DFT results

Antimony at a substitutional site paired with a carbon interstitial defect in diamond cubic Si (space group Fd-3m, no. 227) (charge 0, spin 1/2, about Cs symmetry, nucleus: Si with 4 Si at 2.34 to 2.36 Å, 5.69 Å from the atom with the most spin, mean of 2 alike) was studied in hybrid DFT (HSE06), where its net spin within the atom's Voronoi cell equals 0.011 electrons, its PAW-sphere s spin population of the atom equals 0.002 electrons, its l = 1 component of the spin population in the atom's PAW sphere equals 0.003 electrons and its d-orbital spin population in the atom's PAW sphere equals 0.001 electrons.
Within hybrid DFT (HSE06), copper at the hafnium position in monoclinic HfO2 (charge 0, spin 1/2, about C1 symmetry, nucleus: Hf with 7 O at 2.06 to 2.16 Å, 2.06 Å from the atom with the most spin) (remark: a lower, rearranged state exists) is found to have a net spin within the atom's Voronoi cell of -0.017 electrons, a PAW-sphere s spin population of the atom of -0.001 electrons, a l = 1 component of the spin population in the atom's PAW sphere of -0.001 electrons and a d-orbital spin population in the atom's PAW sphere of -0.017 electrons.
Within r²SCAN on HSE06 geometries, arsenic at the silicon position paired with the carbon self-interstitial in 4H-SiC (space group P63mc, no. 186) (4H polytype, charge 0, spin 1/2, on the hexagonal site of Si, about Cs symmetry, nucleus: Si with 5 C at 1.85 to 2.16 Å, 2.16 Å from the atom with the most spin, mean of 2 alike) is found to have a net spin within the atom's Voronoi cell of 0.032 electrons.
Nitrogen at the oxygen position paired with a fluorine interstitial defect in alpha-quartz SiO2 (space group P3221, no. 154) (charge +1, spin 1/2, about C1 symmetry, nucleus: Si with 3 O at 1.58 to 1.59 Å and 1 N at 1.85 Å, 1.85 Å from the atom with the most spin) was studied in r²SCAN on HSE06 geometries, where its net spin within the atom's Voronoi cell equals -0.007 electrons.
An iron interstitial defect in β-Si3N4 (space group P63/m, no. 176) (charge 0, spin 1, about S6 symmetry, nucleus: Si with 4 N at 1.73 to 1.74 Å, 4.53 Å from the atom with the most spin, mean of 6 alike) was studied in hybrid DFT (HSE06), where its net spin within the atom's Voronoi cell equals -0.002 electrons and its l = 1 component of the spin population in the atom's PAW sphere equals -0.001 electrons.
Within r²SCAN on HSE06 geometries, an indium vacancy in bixbyite In2O3 (space group Ia-3, no. 206) (charge +1, spin 1, on the In site with 6 O at a mean 2.19 Å, about C1 symmetry, nucleus: O with 1 O at 1.31 Å and 1 In at 2.47 Å, 3.66 Å from the atom with the most spin, mean of 2 alike) (remark: a lower, rearranged state exists; the state is in doubt) is found to have a net spin within the atom's Voronoi cell of 0.467 electrons.
Fluorine at the oxygen position paired with a hydrogen interstitial defect in monoclinic HfZrO4 (space group Pc, no. 7) (polar orthorhombic phase, Hf and Zr in alternate (001) planes, charge +1, spin 1/2, on the O site with 1 Hf and 2 Zr at a mean 2.11 Å, about C1 symmetry, nucleus: Zr with 7 O at 2.07 to 2.21 Å, 3.34 Å from the atom with the most spin) was studied in r²SCAN on HSE06 geometries (remark: this charge is never the stable one), where its net spin within the atom's Voronoi cell equals 0.092 electrons.